crystal, symmetry, case, method, remark, result
C2GaSiZr4, "P-6m2, #187", -, WC, -, mean atomic volume 16.2 Å³/atom
ordered La3MnIn0.5Ga0.5S7, "P3, #143", spins alternating (0001) planes, HISS, -, calculated electronic band gap 3.62 eV
PdPt4, C2/m, at 12 GPa, OFR2, -, average DOS within approximately ±0.2 eV of the Fermi level 1.734 states/eV per atom
ZrAl3-type Pd3In, I4/mmm, "+1.5% uniaxial strain along [001], other dimensions held", DFT-LDA, -, calculated electronic band gap 0.00 eV
C10H7Br2NO3S, "P-1, #2", -, PBEsol+D3(BJ), -, calculated Eg (direct) 2.743 eV
PtRh4Si2, "R-3m, #166", on the lattice of Rh4NiSi2, LDA+SOC, -, average DOS within approximately ±0.2 eV of the Fermi level 0.613 states/eV per atom
ordered Cs0.5K0.5AuCl4, "C2, #5", -, r2SCAN meta-GGA, doubtful, average electron effective mass 6.77 m_e
CoLiNaS2, "Cm, #8", -, r2SCAN meta-GGA, doubtful, average electron effective mass 2.72 m_e